Relaxed structures from a DFT study of Mn on Mo's site beside an adatom of H in free-standing monolayer 2H-MoSe2

They can include metastable forms and reference structures, such as a clean host or a free molecule. Learned potentials proposed many of the starting structures, and made any amorphous part.

A slab (HMnMo35Se72, net moment 4 μB), relaxed in r2SCAN+rVV10:
109
Lattice="19.822 0 0 -9.911 17.1663 0 0 0 19" pbc="T T F"
Se 3.333 1.918 7.644
Se 1.665 4.818 7.647
Se -8.181 16.166 7.624
Se 6.633 1.908 7.67
Se 9.926 1.906 7.696
Se 13.221 1.895 7.732
Se 0.003 1.986 7.652
Se -1.667 4.8 7.671
Se 4.97 4.787 7.668
Se 8.272 4.775 7.687
Se 11.569 4.765 7.708
Se 14.863 4.751 7.719
Se -3.313 7.631 7.699
Se -0.003 7.642 7.685
Se 3.31 7.65 7.679
Se 6.615 7.641 7.695
Se 9.913 7.635 7.706
Se 13.212 7.627 7.706
Se -4.959 10.484 7.7
Se -1.652 10.49 7.692
Se 1.654 10.498 7.698
Se 4.954 10.499 7.712
Se 8.251 10.499 7.736
Se 11.552 10.494 7.722
Se -6.61 13.331 7.695
Se -3.297 13.34 7.689
Se 0.009 13.348 7.699
Se 3.319 13.356 7.744
Se -4.907 16.194 7.654
Se -1.631 16.205 7.684
Se 1.662 16.206 7.718
Se 16.513 1.856 7.776
Se 6.615 13.368 7.779
Se 9.86 13.354 7.769
Se 4.966 16.197 7.771
Se 8.385 16.284 8.069
Mn 0.415 0.183 9.192
Mo 1.688 2.92 9.291
Mo 4.972 2.869 9.312
Mo 8.267 2.863 9.341
Mo 0.003 5.726 9.333
Mo 3.309 5.738 9.327
Mo 6.613 5.725 9.339
Mo -1.654 8.585 9.349
Mo 1.653 8.584 9.345
Mo -4.947 14.305 9.339
Mo -1.648 14.301 9.348
Mo -6.544 17.161 9.295
Mo -3.286 17.164 9.33
Mo 9.908 -0.001 9.357
Mo -1.683 2.94 9.351
Mo 11.561 2.859 9.37
Mo 14.859 2.858 9.398
Mo -3.301 5.727 9.36
Mo 9.913 5.722 9.357
Mo 13.216 5.723 9.367
Mo -4.957 8.582 9.36
Mo 4.952 8.58 9.354
Mo 8.258 8.577 9.369
Mo 11.565 8.578 9.367
Mo -6.596 11.439 9.366
Mo -3.302 11.437 9.352
Mo -0.004 11.44 9.355
Mo 3.295 11.43 9.375
Mo 6.579 11.427 9.399
Mo 9.91 11.432 9.4
Mo 11.567 14.246 9.369
Mo 1.64 14.298 9.377
Mo 4.945 14.298 9.437
Mo 3.284 17.159 9.401
Mo 8.227 14.207 9.517
Mo 6.499 17.145 9.512
Se 0.015 1.907 10.908
Se -8.243 16.235 10.941
Se 3.317 1.912 10.95
Se 6.607 1.91 10.984
Se 9.898 1.909 11.013
Se 13.193 1.915 11.048
Se -1.636 4.806 11.024
Se 1.666 4.778 10.986
Se 4.957 4.765 10.982
Se 8.255 4.766 11.003
Se 11.558 4.772 11.021
Se 14.866 4.784 11.031
Se -3.301 7.636 11.015
Se 0.003 7.628 10.997
Se 3.3 7.622 11.002
Se 6.601 7.616 11.011
Se 9.912 7.621 11.022
Se 13.218 7.629 11.023
Se -4.946 10.488 11.019
Se -1.654 10.486 11.011
Se 1.636 10.475 11.018
Se 4.929 10.455 11.037
Se 8.252 10.464 11.042
Se 11.581 10.475 11.033
Se -0.018 13.341 11.019
Se 3.265 13.324 11.05
Se -6.583 13.35 11.02
Se -3.303 13.351 11.002
Se -4.94 16.218 10.989
Se -1.659 16.21 11.004
Se 1.612 16.206 11.035
Se 16.531 1.95 11.067
Se 6.541 13.259 11.122
Se 9.957 13.312 11.086
Se 4.841 16.19 11.129
H 9.213 16.805 11.152
Se 7.965 16.022 11.376

A slab (HMnMo35Se72, net moment 6 μB), relaxed in r2SCAN+rVV10:
109
Lattice="19.822 0 0 -9.911 17.1663 0 0 0 19" pbc="T T F"
Se -0.002 2.032 7.129
Se -8.152 16.147 7.129
Se 3.357 1.938 7.15
Se 6.642 1.912 7.201
Se 9.927 1.905 7.23
Se -1.669 4.828 7.185
Se 1.673 4.823 7.18
Se 4.977 4.795 7.201
Se 8.275 4.777 7.22
Se 11.57 4.764 7.24
Se 14.864 4.75 7.245
Se -3.314 7.635 7.229
Se -0.001 7.649 7.216
Se 6.615 7.643 7.23
Se 9.911 7.636 7.239
Se 13.211 7.626 7.234
Se 3.308 7.65 7.213
Se -4.955 10.477 7.229
Se -1.653 10.489 7.224
Se 1.648 10.496 7.233
Se 11.547 10.495 7.245
Se -6.564 13.306 7.185
Se -3.287 13.339 7.216
Se 0.003 13.344 7.233
Se -4.898 16.202 7.179
Se -1.631 16.204 7.213
Se 16.522 1.845 7.308
Se 13.219 1.889 7.263
Se 4.944 10.489 7.251
Se 8.247 10.501 7.262
Se 3.294 13.345 7.276
Se 6.563 13.339 7.284
Se 9.86 13.383 7.307
Se 1.646 16.202 7.251
Se 4.923 16.178 7.284
Se 8.347 16.262 7.632
Mn 0.461 0.266 8.676
Mo 3.379 0.033 8.808
Mo 1.719 2.908 8.808
Mo 4.979 2.873 8.842
Mo 8.271 2.866 8.874
Mo 11.563 2.857 8.902
Mo 14.858 2.859 8.92
Mo -1.652 2.974 8.859
Mo -3.302 5.73 8.888
Mo -0.001 5.734 8.86
Mo 3.313 5.743 8.859
Mo 6.619 5.728 8.874
Mo 9.915 5.723 8.889
Mo 13.217 5.723 8.896
Mo -1.655 8.587 8.882
Mo 1.652 8.585 8.881
Mo 4.949 8.574 8.891
Mo 8.257 8.583 8.902
Mo 11.566 8.583 8.896
Mo 14.862 8.58 8.89
Mo -6.598 11.44 8.888
Mo -3.302 11.438 8.882
Mo -0.01 11.438 8.891
Mo 3.284 11.426 8.913
Mo 6.576 11.42 8.934
Mo 9.906 11.436 8.92
Mo -8.163 14.247 8.859
Mo -4.945 14.297 8.86
Mo -1.65 14.303 8.881
Mo 1.627 14.296 8.913
Mo 3.268 17.149 8.934
Mo -3.281 17.162 8.859
Mo -0.01 17.164 8.891
Mo 8.126 14.189 9.027
Mo 4.92 14.284 8.967
Mo 6.44 17.106 9.027
Se 0.009 1.889 10.417
Se -8.27 16.228 10.416
Se 3.328 1.92 10.485
Se 6.611 1.911 10.514
Se 9.9 1.91 10.547
Se 1.667 4.768 10.505
Se 4.961 4.768 10.514
Se 8.26 4.768 10.538
Se -3.304 7.635 10.545
Se 0.002 7.627 10.531
Se 3.296 7.618 10.54
Se 6.605 7.617 10.547
Se -4.95 10.486 10.545
Se -1.66 10.485 10.546
Se -3.305 13.353 10.53
Se -4.948 16.224 10.505
Se -1.665 16.21 10.54
Se 13.199 1.913 10.575
Se 16.547 1.942 10.564
Se -1.635 4.811 10.555
Se 11.562 4.771 10.551
Se 14.869 4.779 10.558
Se 9.914 7.625 10.552
Se 13.216 7.629 10.554
Se 4.923 10.447 10.573
Se 1.628 10.472 10.556
Se 8.258 10.472 10.575
Se 11.574 10.485 10.557
Se -6.562 13.343 10.554
Se -0.028 13.339 10.556
Se 3.246 13.317 10.588
Se 9.957 13.356 10.565
Se 1.598 16.204 10.573
Se 6.509 13.249 10.665
Se 8.132 16.138 10.732
Se 4.818 16.176 10.666
H 7.307 15.661 11.871

A slab (HMnMo35Se72, charge +1, net moment 1 μB), relaxed in r2SCAN+rVV10:
109
Lattice="19.822 0 0 -9.911 17.1663 0 0 0 19" pbc="T T F"
Se 3.329 1.922 7.188
Se 6.627 1.911 7.208
Se 9.922 1.908 7.229
Se 0.014 1.951 7.183
Se -1.661 4.767 7.226
Se 1.661 4.803 7.193
Se 4.969 4.783 7.207
Se 8.269 4.773 7.223
Se 11.566 4.767 7.237
Se 14.862 4.757 7.244
Se -3.31 7.624 7.232
Se -0.003 7.635 7.221
Se 3.309 7.641 7.22
Se 6.614 7.637 7.228
Se 9.912 7.632 7.236
Se 13.211 7.626 7.236
Se -4.962 10.486 7.232
Se -1.653 10.489 7.227
Se 1.655 10.495 7.232
Se 4.959 10.496 7.244
Se 11.551 10.491 7.244
Se -6.613 13.343 7.226
Se -3.3 13.345 7.221
Se 0.006 13.351 7.232
Se -8.215 16.202 7.183
Se -4.921 16.202 7.193
Se -1.638 16.21 7.22
Se 1.659 16.211 7.244
Se 13.217 1.903 7.256
Se 16.504 1.865 7.284
Se 8.257 10.494 7.256
Se 3.314 13.357 7.262
Se 6.61 13.36 7.292
Se 9.868 13.359 7.284
Se 4.965 16.209 7.292
Se 8.328 16.252 7.49
Mn 0.246 0.142 8.743
Mo 3.347 -0.001 8.84
Mo 1.673 2.897 8.84
Mo 6.615 0.002 8.868
Mo 9.908 0.002 8.889
Mo 13.199 -0.001 8.922
Mo 4.97 2.869 8.857
Mo 8.264 2.863 8.878
Mo 11.559 2.862 8.9
Mo 14.861 2.864 8.921
Mo 18.159 2.87 8.893
Mo 0.005 5.721 8.873
Mo 3.31 5.726 8.868
Mo 6.612 5.724 8.878
Mo 9.913 5.722 8.89
Mo 13.213 5.722 8.897
Mo 16.516 5.717 8.893
Mo -1.654 8.58 8.884
Mo 1.652 8.581 8.881
Mo 4.957 8.579 8.889
Mo 8.26 8.578 8.9
Mo 11.563 8.581 8.897
Mo 14.863 8.581 8.891
Mo -3.307 11.442 8.884
Mo -0.003 11.442 8.888
Mo 3.3 11.437 8.904
Mo 6.599 11.429 8.922
Mo 9.911 11.437 8.921
Mo 13.21 11.443 8.893
Mo -4.953 14.31 8.873
Mo -1.653 14.305 8.882
Mo 1.645 14.304 8.904
Mo 4.948 14.3 8.947
Mo 11.566 14.289 8.893
Mo 16.449 0.001 9.01
Mo 8.226 14.243 9.01
Se 0.026 1.868 10.462
Se 3.313 1.912 10.499
Se 6.607 1.911 10.526
Se 9.9 1.909 10.548
Se -1.638 4.776 10.546
Se 1.661 4.769 10.527
Se 4.959 4.765 10.527
Se 8.257 4.766 10.541
Se -3.302 7.629 10.547
Se 0.001 7.625 10.537
Se 3.301 7.62 10.538
Se 6.604 7.618 10.548
Se -4.954 10.491 10.547
Se -1.656 10.487 10.543
Se 1.641 10.479 10.549
Se -0.015 13.346 10.55
Se -6.593 13.358 10.546
Se -3.307 13.353 10.536
Se -4.949 16.219 10.527
Se -1.66 16.214 10.538
Se -8.28 16.254 10.462
Se 13.196 1.918 10.573
Se 16.516 1.945 10.598
Se 11.558 4.772 10.555
Se 14.863 4.783 10.563
Se 9.912 7.622 10.554
Se 13.216 7.629 10.554
Se 4.939 10.464 10.564
Se 8.26 10.468 10.573
Se 11.574 10.479 10.563
Se 3.274 13.334 10.575
Se 6.558 13.285 10.62
Se 9.943 13.33 10.598
Se 1.621 16.21 10.564
Se 4.874 16.202 10.621
Se 8.163 16.156 10.775
H 7.248 15.628 11.817

A slab (HMnMo35Se72, charge +1, net moment 1 μB), relaxed in r2SCAN+rVV10:
109
Lattice="19.822 0 0 -9.911 17.1663 0 0 0 19" pbc="T T F"
Se 0.015 1.942 7.642
Se 3.329 1.922 7.629
Se 6.628 1.912 7.643
Se 1.661 4.801 7.632
Se 4.97 4.783 7.643
Se -8.221 16.207 7.642
Se -4.922 16.203 7.632
Se 9.924 1.91 7.663
Se 13.223 1.903 7.697
Se 16.51 1.856 7.736
Se -1.661 4.762 7.668
Se 8.271 4.775 7.657
Se 11.569 4.767 7.673
Se 14.865 4.753 7.684
Se -3.311 7.623 7.669
Se -0.004 7.632 7.658
Se 3.309 7.641 7.654
Se 6.616 7.639 7.663
Se 9.913 7.634 7.673
Se 13.211 7.627 7.673
Se -4.964 10.486 7.669
Se -1.655 10.488 7.662
Se 1.654 10.495 7.666
Se 4.959 10.497 7.68
Se 8.259 10.499 7.697
Se 11.549 10.496 7.684
Se -6.617 13.345 7.668
Se -3.303 13.345 7.657
Se 0.005 13.35 7.666
Se 3.315 13.357 7.703
Se 6.61 13.365 7.74
Se 9.863 13.369 7.736
Se -1.638 16.211 7.653
Se 1.66 16.211 7.68
Se 4.968 16.207 7.74
Se 8.328 16.252 7.963
Mn 0.246 0.14 9.216
Mo 3.353 0.003 9.284
Mo 6.617 0.003 9.303
Mo 9.908 0.003 9.323
Mo 1.679 2.901 9.284
Mo 4.973 2.87 9.294
Mo 8.266 2.864 9.312
Mo 11.561 2.863 9.336
Mo 18.159 2.874 9.344
Mo 0.006 5.721 9.312
Mo 3.312 5.728 9.304
Mo 6.614 5.726 9.312
Mo 9.914 5.723 9.325
Mo 13.215 5.722 9.335
Mo 16.516 5.718 9.333
Mo -1.655 8.58 9.32
Mo 1.651 8.581 9.316
Mo 4.957 8.578 9.323
Mo 8.26 8.579 9.336
Mo 11.563 8.582 9.335
Mo 14.863 8.581 9.328
Mo -3.307 11.442 9.32
Mo -0.004 11.441 9.322
Mo 3.298 11.435 9.34
Mo 13.211 11.443 9.333
Mo -4.953 14.31 9.312
Mo -1.653 14.305 9.316
Mo 1.641 14.303 9.34
Mo 11.569 14.288 9.343
Mo 14.864 2.862 9.365
Mo 6.597 11.428 9.362
Mo 9.911 11.441 9.365
Mo 4.944 14.298 9.395
Mo 3.285 17.164 9.362
Mo 8.221 14.24 9.469
Mo 6.531 17.165 9.469
Se 0.031 1.901 10.921
Se 3.322 1.917 10.941
Se -8.249 16.241 10.921
Se 6.611 1.912 10.962
Se 9.901 1.91 10.983
Se 13.194 1.918 11.012
Se 16.517 1.942 11.05
Se -1.639 4.784 10.989
Se 1.666 4.777 10.967
Se 4.962 4.768 10.962
Se 8.258 4.767 10.975
Se 11.558 4.773 10.991
Se 14.863 4.784 11.003
Se -3.302 7.631 10.985
Se 0.001 7.627 10.973
Se 3.302 7.622 10.973
Se 6.605 7.618 10.983
Se 9.913 7.622 10.991
Se 13.216 7.63 10.991
Se -4.952 10.49 10.985
Se -1.657 10.487 10.978
Se 1.638 10.478 10.985
Se 4.935 10.46 11.001
Se 8.259 10.466 11.013
Se 11.575 10.479 11.003
Se -0.018 13.345 10.985
Se 3.265 13.329 11.015
Se 9.942 13.332 11.05
Se -6.586 13.353 10.989
Se -3.305 13.353 10.973
Se -4.94 16.22 10.967
Se -1.659 16.214 10.972
Se 1.615 16.21 11
Se 6.542 13.267 11.075
Se 4.849 16.197 11.075
H 9.204 16.766 11.239
Se 7.927 16.021 11.371

A slab (HMnMo35Se72, charge +1, net moment 3 μB), relaxed in r2SCAN+rVV10:
109
Lattice="19.822 0 0 -9.911 17.1663 0 0 0 19" pbc="T T F"
Se -8.139 16.162 7.134
Se -0.004 1.941 7.207
Se 3.337 1.92 7.19
Se 6.633 1.912 7.218
Se 9.919 1.91 7.244
Se -1.669 4.784 7.221
Se 1.659 4.794 7.205
Se 4.968 4.785 7.221
Se 8.267 4.778 7.236
Se -3.312 7.626 7.247
Se -0.001 7.63 7.238
Se 3.309 7.64 7.234
Se 6.613 7.641 7.244
Se 13.207 7.631 7.25
Se -4.957 10.482 7.245
Se -1.648 10.484 7.242
Se 1.658 10.493 7.25
Se -6.596 13.328 7.236
Se -3.287 13.337 7.232
Se 0.013 13.346 7.249
Se -4.888 16.194 7.197
Se -1.627 16.206 7.232
Se 13.204 1.902 7.275
Se 16.488 1.876 7.308
Se 11.56 4.771 7.253
Se 14.852 4.762 7.261
Se 9.908 7.637 7.251
Se 4.958 10.498 7.263
Se 8.255 10.502 7.274
Se 11.55 10.495 7.256
Se 3.316 13.357 7.286
Se 6.609 13.371 7.317
Se 9.864 13.372 7.297
Se 1.656 16.209 7.264
Se 4.95 16.21 7.31
Se 8.347 16.294 7.577
Mn 0.41 0.097 8.723
Mo 1.677 2.885 8.844
Mo -6.54 17.156 8.836
Mo 6.63 0.001 8.878
Mo 9.907 0.002 8.906
Mo 13.188 0 8.947
Mo 4.972 2.865 8.865
Mo 8.262 2.867 8.892
Mo 11.551 2.866 8.918
Mo 14.841 2.87 8.94
Mo 18.126 2.914 8.898
Mo -0.001 5.709 8.885
Mo 3.306 5.724 8.881
Mo 6.61 5.726 8.892
Mo 9.908 5.728 8.905
Mo 13.206 5.73 8.913
Mo 16.515 5.72 8.907
Mo -1.654 8.578 8.899
Mo 1.654 8.577 8.898
Mo 4.955 8.578 8.906
Mo 8.258 8.583 8.915
Mo 11.56 8.586 8.911
Mo 14.862 8.581 8.906
Mo -3.301 11.437 8.898
Mo 0 11.437 8.905
Mo 3.3 11.435 8.924
Mo 6.596 11.434 8.943
Mo 9.914 11.446 8.934
Mo 13.216 11.437 8.906
Mo -8.239 14.29 8.893
Mo -4.937 14.303 8.881
Mo -1.646 14.301 8.896
Mo 1.643 14.302 8.925
Mo 16.394 0.006 9.046
Mo 8.225 14.248 9.035
Mo 4.945 14.307 8.974
Se -0.004 1.827 10.433
Se 3.317 1.902 10.502
Se 6.607 1.91 10.538
Se 1.657 4.751 10.536
Se 4.956 4.762 10.537
Se 0.002 7.616 10.549
Se -8.225 16.237 10.483
Se -4.93 16.215 10.533
Se 9.893 1.912 10.565
Se 13.181 1.922 10.595
Se 16.5 1.967 10.615
Se -1.642 4.785 10.571
Se 8.253 4.77 10.555
Se 11.551 4.779 10.57
Se 14.854 4.793 10.578
Se -3.304 7.63 10.562
Se 3.3 7.614 10.554
Se 6.604 7.619 10.564
Se 9.909 7.627 10.57
Se 13.211 7.636 10.57
Se -4.95 10.489 10.563
Se -1.654 10.482 10.56
Se 1.641 10.473 10.568
Se 4.939 10.462 10.584
Se 8.262 10.474 10.588
Se 11.574 10.484 10.577
Se -3.299 13.348 10.551
Se -0.014 13.341 10.568
Se 3.272 13.33 10.597
Se 6.559 13.288 10.644
Se 9.953 13.341 10.609
Se -6.582 13.354 10.551
Se -1.656 16.21 10.554
Se 1.611 16.209 10.586
Se 4.846 16.2 10.664
Se 8.151 16.174 10.78
H 7.294 15.643 11.866

A slab (HMnMo35Se72, charge +1, net moment 3 μB), relaxed in r2SCAN+rVV10:
109
Lattice="19.822 0 0 -9.911 17.1663 0 0 0 19" pbc="T T F"
Se 3.339 1.92 7.642
Se -8.15 16.169 7.606
Se -4.893 16.196 7.649
Se -0.002 1.937 7.674
Se 6.636 1.912 7.665
Se 9.922 1.91 7.691
Se 13.21 1.901 7.728
Se -1.668 4.78 7.675
Se 1.661 4.794 7.653
Se 4.972 4.786 7.667
Se 8.271 4.779 7.683
Se 11.564 4.77 7.702
Se 14.856 4.756 7.715
Se -3.313 7.624 7.696
Se -0.002 7.629 7.686
Se 3.31 7.641 7.679
Se 6.616 7.643 7.691
Se 9.911 7.639 7.7
Se 13.207 7.63 7.7
Se -4.959 10.482 7.694
Se -1.65 10.484 7.689
Se 1.656 10.492 7.695
Se 4.959 10.5 7.71
Se 8.258 10.507 7.727
Se 11.548 10.499 7.71
Se -6.602 13.332 7.691
Se -3.291 13.338 7.681
Se 0.01 13.345 7.695
Se 3.316 13.357 7.738
Se -1.628 16.206 7.678
Se 1.656 16.209 7.712
Se 16.495 1.865 7.773
Se 6.609 13.375 7.777
Se 9.859 13.381 7.761
Se 4.953 16.205 7.767
Se 8.344 16.291 8.052
Mn 0.403 0.101 9.202
Mo 6.631 0.002 9.326
Mo 1.687 2.891 9.298
Mo 4.976 2.867 9.313
Mo 8.265 2.868 9.338
Mo 0.001 5.71 9.335
Mo 3.309 5.726 9.327
Mo 6.614 5.728 9.338
Mo -1.655 8.578 9.347
Mo 1.654 8.577 9.343
Mo -3.302 11.437 9.347
Mo -4.938 14.304 9.333
Mo -1.648 14.301 9.343
Mo -6.537 17.161 9.293
Mo 9.906 0.002 9.352
Mo 11.554 2.865 9.367
Mo 14.847 2.864 9.397
Mo 18.128 2.917 9.358
Mo 9.911 5.728 9.353
Mo 13.209 5.729 9.364
Mo 16.517 5.72 9.359
Mo 4.956 8.578 9.352
Mo 8.26 8.585 9.364
Mo 11.561 8.587 9.362
Mo 14.862 8.581 9.356
Mo -0.002 11.436 9.352
Mo 3.297 11.432 9.372
Mo 6.594 11.432 9.394
Mo 9.914 11.45 9.391
Mo 13.216 11.438 9.358
Mo -8.239 14.29 9.356
Mo 1.639 14.301 9.372
Mo 4.94 14.304 9.432
Mo 3.274 17.164 9.397
Mo 8.219 14.247 9.506
Mo 6.476 17.163 9.516
Se 0.008 1.867 10.907
Se 3.326 1.909 10.956
Se 6.612 1.912 10.985
Se 9.894 1.912 11.012
Se 13.18 1.92 11.047
Se -1.64 4.793 11.026
Se 1.664 4.76 10.985
Se 4.961 4.766 10.983
Se 8.256 4.77 11.002
Se 11.552 4.778 11.019
Se 14.856 4.791 11.031
Se -3.304 7.632 11.012
Se 0.003 7.618 10.996
Se 3.302 7.616 11
Se 6.605 7.62 11.01
Se 9.911 7.627 11.019
Se 13.212 7.635 11.02
Se -4.949 10.488 11.013
Se -1.654 10.482 11.007
Se 1.638 10.472 11.015
Se 4.935 10.458 11.032
Se 8.262 10.473 11.04
Se 11.575 10.484 11.03
Se -3.299 13.348 10.999
Se -0.018 13.339 11.016
Se 3.262 13.324 11.047
Se -6.578 13.351 11.007
Se -8.206 16.23 10.952
Se -4.924 16.217 10.985
Se -1.656 16.21 11.001
Se 1.605 16.207 11.033
Se 16.508 1.96 11.077
Se 6.543 13.27 11.11
Se 9.95 13.344 11.073
Se 4.82 16.193 11.129
H 9.167 16.814 11.181
Se 7.919 16.04 11.394

A slab (HMnMo35Se72, charge +1, net moment 5 μB), relaxed in r2SCAN+rVV10:
109
Lattice="19.822 0 0 -9.911 17.1663 0 0 0 19" pbc="T T F"
Se -0.007 2.029 7.128
Se -8.156 16.144 7.128
Se 3.341 1.928 7.156
Se 6.635 1.909 7.2
Se 9.921 1.906 7.229
Se -1.675 4.812 7.194
Se 1.668 4.826 7.175
Se 4.972 4.79 7.2
Se 8.269 4.773 7.219
Se 11.562 4.764 7.237
Se 14.854 4.758 7.243
Se -3.314 7.634 7.228
Se -0.002 7.647 7.217
Se 6.612 7.637 7.229
Se 9.908 7.629 7.237
Se 13.208 7.625 7.232
Se 3.311 7.652 7.215
Se -4.956 10.477 7.228
Se -1.649 10.491 7.225
Se 1.656 10.5 7.235
Se 11.549 10.483 7.243
Se -6.58 13.308 7.194
Se -3.289 13.34 7.218
Se 0.012 13.349 7.235
Se -4.896 16.196 7.175
Se -1.628 16.206 7.215
Se 13.208 1.895 7.261
Se 16.495 1.868 7.29
Se 4.955 10.497 7.252
Se 8.247 10.489 7.261
Se 9.866 13.35 7.29
Se 3.317 13.358 7.278
Se 6.602 13.358 7.303
Se 1.658 16.208 7.252
Se 4.959 16.203 7.302
Se 8.383 16.283 7.617
Mn 0.442 0.254 8.659
Mo 3.365 0 8.805
Mo 1.684 2.912 8.805
Mo 4.969 2.868 8.841
Mo 9.905 0 8.892
Mo -1.695 2.939 8.863
Mo 8.263 2.864 8.875
Mo 11.555 2.86 8.902
Mo 14.848 2.865 8.922
Mo -3.308 5.729 8.888
Mo 0 5.726 8.86
Mo 3.311 5.737 8.86
Mo 6.612 5.722 8.875
Mo 9.909 5.72 8.89
Mo 13.209 5.725 8.896
Mo -1.656 8.585 8.882
Mo 1.654 8.585 8.881
Mo 4.954 8.577 8.892
Mo 8.256 8.575 8.902
Mo 11.563 8.575 8.896
Mo 14.861 8.579 8.89
Mo -6.603 11.435 8.888
Mo -3.303 11.438 8.882
Mo -0.004 11.441 8.892
Mo 3.297 11.435 8.914
Mo 6.592 11.424 8.935
Mo 9.906 11.424 8.922
Mo -8.212 14.227 8.863
Mo -4.952 14.302 8.86
Mo -1.648 14.304 8.881
Mo 1.641 14.303 8.914
Mo -3.286 17.164 8.86
Mo 3.28 17.162 8.935
Mo 8.199 14.202 9.037
Mo 4.949 14.3 8.969
Mo 6.489 17.164 9.037
Se 0.002 1.878 10.41
Se -8.283 16.228 10.409
Se 3.307 1.908 10.472
Se 6.602 1.909 10.516
Se 9.894 1.91 10.55
Se -1.64 4.8 10.547
Se 1.661 4.767 10.509
Se 4.955 4.761 10.516
Se 8.254 4.764 10.54
Se -3.305 7.634 10.547
Se 0.001 7.624 10.53
Se 3.298 7.619 10.54
Se 6.602 7.612 10.55
Se -4.951 10.485 10.547
Se -1.657 10.486 10.546
Se -6.573 13.344 10.547
Se -3.307 13.353 10.53
Se -4.951 16.22 10.509
Se -1.663 16.212 10.54
Se 13.187 1.92 10.579
Se 16.516 1.97 10.591
Se 11.554 4.773 10.554
Se 14.858 4.789 10.559
Se 9.911 7.618 10.554
Se 13.214 7.628 10.555
Se 1.636 10.476 10.556
Se 4.933 10.455 10.574
Se 8.258 10.459 10.579
Se 11.577 10.471 10.559
Se -0.019 13.344 10.556
Se 3.267 13.329 10.587
Se 9.965 13.317 10.591
Se 1.61 16.209 10.574
Se 6.544 13.266 10.655
Se 4.85 16.199 10.655
Se 8.159 16.154 10.758
H 7.313 15.665 11.872

A slab (HMnMo35Se72, charge +1, net moment 1 μB), relaxed in HSE06:
109
Lattice="19.6876 0 0 -9.8438 17.05 0 0 0 19" pbc="T T F"
Se 3.307 1.909 7.646
Se 0.013 1.962 7.645
Se 1.652 4.783 7.643
Se -8.138 16.08 7.645
Se -4.876 16.089 7.643
Se 6.586 1.899 7.657
Se 9.858 1.897 7.677
Se 13.132 1.89 7.71
Se -1.651 4.744 7.678
Se 8.216 4.743 7.671
Se 11.491 4.736 7.687
Se 14.764 4.724 7.698
Se 4.938 4.754 7.657
Se -3.287 7.576 7.683
Se -0.003 7.587 7.672
Se 3.288 7.594 7.668
Se 6.572 7.588 7.677
Se 9.847 7.583 7.687
Se 13.122 7.576 7.687
Se -4.926 10.415 7.683
Se -1.641 10.419 7.676
Se 1.644 10.426 7.681
Se 4.924 10.426 7.694
Se 8.203 10.427 7.71
Se 11.473 10.423 7.698
Se -6.561 13.248 7.678
Se -3.274 13.254 7.672
Se 0.007 13.26 7.681
Se 3.291 13.267 7.718
Se -1.623 16.1 7.668
Se 1.647 16.101 7.694
Se 16.397 1.848 7.751
Se 6.558 13.268 7.75
Se 9.799 13.276 7.751
Se 4.926 16.095 7.75
Se 8.239 16.124 7.95
Mn 0.249 0.143 9.23
Mo 6.578 0.002 9.311
Mo 9.842 0.003 9.331
Mo 8.212 2.846 9.319
Mo 11.483 2.845 9.343
Mo -1.655 2.875 9.347
Mo 1.671 2.902 9.29
Mo 4.942 2.853 9.3
Mo -3.283 5.686 9.34
Mo 0.006 5.69 9.319
Mo 3.291 5.695 9.311
Mo 6.57 5.688 9.319
Mo 9.848 5.686 9.332
Mo 13.125 5.685 9.342
Mo -1.643 8.526 9.328
Mo 1.642 8.527 9.324
Mo 4.924 8.522 9.331
Mo 8.205 8.522 9.343
Mo 11.486 8.524 9.342
Mo 14.764 8.524 9.335
Mo -6.561 11.363 9.34
Mo -3.281 11.364 9.328
Mo -0.003 11.365 9.331
Mo 3.275 11.358 9.348
Mo -8.181 14.179 9.348
Mo -4.913 14.21 9.32
Mo -1.638 14.208 9.324
Mo 1.631 14.207 9.348
Mo -6.495 17.046 9.29
Mo 14.761 2.845 9.371
Mo 6.55 11.348 9.369
Mo 9.845 11.361 9.371
Mo 4.908 14.2 9.402
Mo 3.259 17.048 9.369
Mo 8.155 14.136 9.471
Mo 6.476 17.044 9.471
Se 0.031 1.918 10.935
Se 3.299 1.905 10.935
Se -8.167 16.117 10.935
Se 6.568 1.9 10.961
Se 9.834 1.898 10.983
Se 13.104 1.906 11.012
Se 16.405 1.934 11.042
Se 4.93 4.738 10.961
Se 8.203 4.736 10.974
Se 11.48 4.742 10.99
Se -1.629 4.764 10.992
Se 1.657 4.757 10.97
Se 14.762 4.755 11.003
Se -3.279 7.584 10.986
Se 0.002 7.581 10.974
Se 3.281 7.574 10.974
Se 6.562 7.567 10.983
Se 9.847 7.571 10.991
Se 13.127 7.579 10.992
Se -4.915 10.418 10.986
Se -1.643 10.418 10.98
Se 1.628 10.409 10.987
Se 4.901 10.388 11.002
Se 8.203 10.395 11.012
Se 11.499 10.407 11.003
Se 3.243 13.239 11.016
Se 9.878 13.24 11.043
Se -6.532 13.257 10.992
Se -3.278 13.261 10.974
Se -0.016 13.255 10.987
Se -4.896 16.106 10.97
Se -1.644 16.104 10.974
Se 1.603 16.1 11.002
Se 6.495 13.172 11.075
Se 4.811 16.088 11.076
H 9.144 16.648 11.275
Se 7.864 15.907 11.357
